First-principles data

Formula	Symmetry	System	Functional	Electron affinity [eV]
ordered Hf0.5Ti0.5O2	P2_1/m, #11	(010)-oriented surface, 5.5 Å thick film	PBE	3.72